{"formula": "Ca(H2PO4)2·H2O(010) surface", "sg": "P-1, No. 2", "case": "outermost layer H, subsurface a half layer of O, H, O, H and O", "xc": "r2SCAN+rVV10", "perpendicular relaxation of the outermost hydrogen atoms away from the slab's central plane [Å]": -0.99}